Computed values

- cadmium zinc sulfide (Cd₂ZnS₃) (space group No. 31), (100) surface plane, 8.0 Å slab: r²SCAN electron affinity 4.00 eV
- Sb₂STe₂ (space group No. 10), freestanding sheet, 1 ML: HSE06+D3 electron affinity 4.57 eV
- Ga₅NPAs₃(010) slab (space group No. 8), 7.6 Å slab: HSE electron affinity 3.56 eV
- MgHg2Te3 (space group Cc), (010) surface, 6.9 Å film: GGA-PBEsol electron affinity 3.85 eV
- NbK₃O₂S₂(110) slab (space group No. 42), 13.7 Å slab: GGA-PBEsol electron affinity 2.35 eV
- KLiS, (100) film, about 13 Å thick: GGA-PBEsol electron affinity 1.55 eV
- SnTeS₄, neutral missing tin atom in a sheet, simulation box of 36 atoms: HISS+SOC (remark: doubtful) electron affinity 6.01 eV
- CdPb₂S₂Se(010) slab (space group No. 1), 8.4 Å slab: HISS electron affinity 3.59 eV
- sodium monophosphide (NaP) (space group No. 19), (001) surface plane, 10.0 Å slab: GGA-PBEsol electron affinity 1.52 eV
- Ga₂NP(010) slab (space group No. 8), 3.5 Å slab: GGA-PBEsol electron affinity 3.31 eV
- scandium indium selenide (ScInSe₂) (space group No. 160), (112̄0) surface plane, 3.8 Å slab: r2SCAN+SOC electron affinity 3.53 eV
- AcFBrI (space group No. 160), freestanding sheet, 1 ML: HSE06+D3(BJ) (remark: doubtful) electron affinity 2.68 eV
- Al₃B₅N₅P₃ (space group No. 8), freestanding sheet, 1 ML: optB88-vdW (remark: doubtful) electron affinity 4.13 eV
- lead sesquioxide (Pb₂O₃) (space group No. 14), (001) surface plane, 14.4 Å slab: DFT-LDA electron affinity 4.97 eV
- PbN3Br (space group Pnma), (010) surface, 4.2 Å film: GGA-PBEsol electron affinity 3.51 eV
- scandium aluminum niobium oxide (Sc₂AlNbO₇) (space group No. 8), (010) surface plane, 8.9 Å slab: vdW-DF3-opt1 electron affinity 2.83 eV
- lead tantalum ruthenium oxide (Pb₂TaRuO₆) (space group No. 148), (112̄0) surface plane, 5.6 Å slab: r2SCAN+rVV10 electron affinity 3.67 eV
- YBa₂O₃F(100) slab (space group No. 129), 6.5 Å slab: r²SCAN electron affinity 0.88 eV
- silicon arsenide (SiAs), freestanding sheet: r²SCAN electron affinity 3.68 eV
- Pt2SSe3, sheet: TM (remark: doubtful) electron affinity 4.50 eV
- Ag2HgSI2 (space group Cmc21), (100) surface, 20.3 Å film: r2SCAN+rVV10 electron affinity 4.25 eV
- ordered HgS₀.₄Te₀.₆(100) slab (space group No. 119), 4.4 Å slab: DFT-LDA (remark: doubtful: the cells may differ in a second way, such as a distortion that only some of them made, so their differences needn't come from the stated change) electron affinity 4.49 eV
- Al₂InP₂Sb(010) slab (space group No. 44), 12.4 Å slab: r²SCAN electron affinity 4.20 eV
- orthorhombic silicon diphosphide (space group No. 62), freestanding sheet, 1 ML: rVV10 electron affinity 4.27 eV
- CdSnAsSb (space group Cc), (010) surface, 9.0 Å film: HSEsol electron affinity 4.18 eV
- CaCsSbBr₆(112̄0) slab (space group No. 149), 11.0 Å slab: GGA-PBEsol electron affinity 3.92 eV
- PbClI (space group No. 156), freestanding sheet, layer count 4: HSE (remark: doubtful) electron affinity 3.58 eV
- calcium orthostannate (Ca₂SnO₄) (space group No. 55), (100) surface plane, 14.3 Å slab: r²SCAN electron affinity 3.57 eV
- SbSeO, S substituting for Sb in a sheet, 1 in 10: mBEEF (remark: doubtful) electron affinity 4.60 eV
- cuprite (dicopper oxide), (311) surface plane, 7.6 Å slab: r²SCAN electron affinity 5.19 eV; vs experimental value: Cu2O (cuprite, Pn-3m): electron affinity 3.1 eV (300 K, approximate value)
- Cs₃H₂F(100) slab (space group No. 139), 10.8 Å slab: GGA-PBEsol electron affinity 0.98 eV
- ordered In₀.₈Ga₀.₂P₀.₈As₀.₂(010) slab (space group No. 44), 6.2 Å slab: GGA-PBEsol electron affinity 4.81 eV